Simulation summary

* TaSi<sub>3</sub>C<sub>4</sub> (P3m1, #156), neutral C interstitial (C<sub>i</sub>), 32-atom simulation cell: GFN1-xTB (tight binding) density of states within about 0.4 eV of the Fermi energy 0.276 states/eV per atom
* KRb3Ni2O4 (Amm2): SevenNet-0+D3(BJ) (machine-learned potential) bulk elastic modulus 28 GPa
* delta-Al<sub>3</sub>Pd<sub>2</sub> (P-3m1, #164): SevenNet-0 (machine-learned potential) V/N 16.3 Å^3/atom
* Ni<sub>4</sub>MgS<sub>8</sub> (R-3m, #166), Sn at the Ni position (Sn<sub>Ni</sub>) (site 2 of 2), 1 of 8 replaced: DFT-PBE net spin magnetic moment per cell 3.043 μ_B, largest on-site spin moment 1.148 μ_B
* Ti<sub>5</sub>Ge<sub>3</sub> (P6<sub>3</sub>/mcm, #193), neutral antisite Ge on the Ti sublattice (Ge<sub>Ti</sub>) (8-fold site), 32-atom simulation cell: DFT-PBEsol density of states within about 0.4 eV of the Fermi energy 0.740 states/eV per atom
* (10-10) AgYSi surface (P-62m, #189), 12.0 Å slab: DFT-PBEsol computed band-gap energy 0.00 eV
* Sc2ZnAl (Fm-3m): DFT-PBEsol density of states within about 0.4 eV of the Fermi energy 0.629 states/eV per atom
* ordered WS<sub>0.75</sub>Se<sub>1.25</sub> (P3m1, #156), neutral antisite Se on the W sublattice (Se<sub>W</sub>) (site 3 of 4), 36-atom simulation cell: DFT-PBE computed energy gap between occupied and unoccupied states 0.000 eV
* (010) NbTiO<sub>4</sub> surface (Cmmm, #65), 13.5 Å slab: DFT-PBEsol density of states within about 0.2 eV of the Fermi energy 0.564 states/eV per atom
* TiSi2, (001) film, about 8 Å thick: DFT (LDA) density of states within about 0.2 eV of the Fermi energy 0.750 states/eV per atom
* W<sub>2</sub>AlAgO<sub>8</sub> (P2/c, #13): PET-MAD-S 1.6+D3(BJ) (machine-learned potential) V/N 11.4 Å^3/atom
* WC-type MoN (P-6m2): SevenNet-0 (machine-learned potential) enthalpy of formation -0.42 eV atom⁻¹ [measured: MoN (phase not stated): formation enthalpy = -17 kcal/mol]
* InSb3Te6 (R3m): DFT (r2SCAN) density of states within about 0.4 eV of the Fermi energy 0.121 states/eV per atom
* BN (P-6m2), sheet, 1 layer: revTPSS ionization potential (IP) 5.82 eV
* Zn<sub>3</sub>Mg<sub>3</sub>Te<sub>5</sub>Se (P31m, #157): DFT-PBEsol V/N 29.5 Å^3/atom
* (100) ordered Zr<sub>0.5</sub>Ti<sub>0.5</sub>O<sub>2</sub> surface (Pmma, #51), 9.7 Å slab: DFT (LDA) ionization potential (IP) 6.76 eV